According to DD-r2SCAN, a cadmium-for-aluminum substitution (Cd_Al) in corundum (Al2O3) (in its lowest form at each charge) (remark: the supercell may bias an open shell's anisotropy; not checked against measurements) has a gradient of formation energy against tensile biaxial strain, (001) plane, charge +1, p-type limit (EF at VBM) of -215 meV/% and a strain derivative of the defect formation energy under uniaxial tension along [100], charge state +1, Fermi level at the VBM of -76 meV/%.
At the HSE06 level, a silicon-for-zirconium substitution (Si_Zr) in monoclinic ZrO2 (net spin 0 μB at charge 0 and 1 μB at charge -1, in a metastable form at charge -1) (remark: from an extrapolated curve; such values missed their lab check) shows a reorganization energy in charge state -1, from the optimized geometry of charge state 0 of 0.68 eV and a Huang-Rhys parameter for charge state -1, from the relaxed geometry of charge state 0 of 14.
At the r2SCAN+SOC level, L12 AuCu3 (Pm-3m) (remark: not checked against measurements) shows a spin-summed Fermi surface area of 31.4 Å⁻², a ⟨vF⟩ of 10.3 ×10⁵ m/s and an electronic density of states at the Fermi energy, N(EF) of 0.271 states/(eV atom).
At the PBE0-D3(BJ)/SMD//B3LYP-D4 level, the aqueous cleavage of the Si-N bond of SiF3-NH2 (a cluster model of silicon nitride) by H3PO4 (3 further explicit waters, etchant at 1 mol/L, associative path) (remark: this method missed its lab check; in ωB97M-V/SMD it lies below a neighboring minimum, so is no barrier from that side) shows a relative Gibbs energy of TS2 (hydrogen transfer, 25 °C, separated reactants as zero) of 8.3 kJ/mol.
At the rev-vdW-DF2 level, CH3CH2CH on Ru(10-15) shows an adsorbate net charge from Bader charge analysis of -0.33 e, a work function change upon adsorption at one adsorbate per 1.35 nm² of -0.20 eV and a wavenumber of the stiffest harmonic adsorbate mode of 3007 1/cm.
According to LAK on r2SCAN geometries, an In atom (bonded to 6 O; 3.00 Å from the defect) at interstitial H (charge -1; as a hydroxyl; nearest metals In at 2.4 Å, Zn at 2.5 Å, Zn at 2.6 Å, Zn at 2.8 Å and Zn at 2.9 Å) in amorphous In-Zn-O with In:Zn = 1:3 (remark: such values missed their lab check, which had only other elements; a learned potential made the glass; it may ionize in a larger cell; metals trap two of the electrons, and in HSE06 such forms are almost never as stable as charge +1; includes a lasting rearrangement of the glass) has a ¹¹⁵In quadrupole coupling C_Q (eQV_zz/h) of 172 MHz.
At the RPBE level, L12 Rh3Sc (remark: not checked against measurements) shows a spin-summed Fermi surface area of 40.2 Å⁻², a ⟨vF⟩ of 4.87 ×10⁵ m/s and an electronic density of states at the Fermi energy, N(EF) of 1.02 states/(eV atom).
According to rev-vdW-DF2, Ti(NH)I3 on N/Ti-terminated TiN(100) (remark: this method missed its lab check) has a formation energy ΔEf with respect to solid titanium and gaseous HI, NH3 and H2 of -7.33 eV.
According to ωB97M-V//ωB97X-D3(BJ), the gas-phase dissociation SiH2Me2 → SiHMe2 + H (remark: not checked against measurements) has a bond dissociation energy at 0 K of 4.01 eV.
According to HSE06 on r2SCAN geometries, an extra Ga atom in porous OSG (SiCOH) with CH3:Si = 2:3 (charge 0, mean over cells' lowest sites) (remark: not checked against measurements; the glass is a bond-switching model) has a solution energy relative to a free gallium atom of -0.23 eV.
At the r2SCAN+rVV10 level, a surface Ru atom (bonded to 6 Al and 4 Ru, and to Cl and Al of the adsorbate; 0.1 Å above the adsorbate-free surface's top heavy atom; one of 2 alike) beside intact adsorbed AlCl3 on clean (110) surface of RuAl (coverage 1.00 per nm²) (remark: at best metastable, as a reacted form is lower) shows a min. Ru-Al bond distance of 2.57 Å, a longest Ru-Al bond distance of 2.68 Å, a Ru-Ru bond length (min) of 2.89 Å, a longest Ru–Ru bond length of 3.12 Å, a ruthenium–chlorine bond distance to the adsorbate of 2.60 Å and a ruthenium–aluminum bond distance to the adsorbate of 2.60 Å.
At the HSE06 on r2SCAN+rVV10 geometries level, a free-standing (100) slab of antipolar orthorhombic (Pbca) HfO2 with 6 cation layers (indexed on a 10.0 × 5.2 × 5.0 Å cell, at +1.5% biaxial strain, bare) (remark: not checked against measurements) shows a bulk energy difference ΔE (equally strained parent crystal minus unstrained monoclinic P21/c) of 78.7 meV per cation.